First-principles data

Within r2SCAN+D3(BJ)-ATM, a La₃Cu₂Sn₂(100) slab [Immm, No. 71] (6.6 Å thin film) is found to have a net spin moment of 0.28 μ_B/atom.

Within DFT (PBEsol), CaNb₁₁Au₄ [Cc, No. 9] (distant pair) is found to have a mean density of states in a window of roughly ±0.4 eV centred on EF of 1.002 states/eV per atom and a defect pairing energy (negative when pairing is favourable) of -0.032 eV.

La₄P₃F [Cmmm, No. 65] was studied in DFT (LDA), where its mean density of states in a window of roughly ±0.4 eV centred on EF equals 0.391 states/eV per atom.

Within HISS, a MgSc₃In₂(101̄0) slab [P3̄m1, No. 164] (4.3 Å thin film) is found to have a mean density of states in a window of roughly ±0.2 eV centred on EF of 0.721 states/eV per atom.

Ga substituting for Zn in MgLaZnIn [F-43m] (1 in 8) was studied in DFT (PBEsol) (remark: doubtful: the k-mesh, or the interpolation on it, may be too coarse), where its energy of substitution equals -0.27 eV.

Substitutional Bi on the Si site in Li₄Pt₃Si [R32, No. 155] (1 out of 4) was studied in DFT (r2SCAN) (remark: doubtful: two programs disagree under PBEsol), where its energy of substitution equals 2.67 eV.

Within PET-OMAD-S (machine-learned potential), substitutional Si on the Ge site (4-fold site) in Sr₂Ir₄InGe₃ [C222, No. 21] (1 out of 9) is found to have an energy of substitution of -0.33 eV.

a Nd₂O₂S(101̄1) slab [P3̄m1, No. 164] (6.0 Å thin film) was studied in DFT (r2SCAN) (remark: doubtful: the cell isn't fully relaxed), where its largest on-site spin moment equals 2.890 Bohr magnetons.